Calculated properties

Ba3Zr2O7 (I4/mmm), interstitial Ba, in the growth that favours it most by r²SCAN with HSE06 band edges (remark: further charges may be stable) => formation energy ΔEf with the Fermi level at the center of the bandgap 0.64 eV
Sr2CaWO6 (P2_1/c), Ni-on-W substitution, in the growth that favours it most by r²SCAN with HSE06 band edges (remark: further charges may be stable) => formation energy ΔEf with the Fermi level at the center of the bandgap 1.16 eV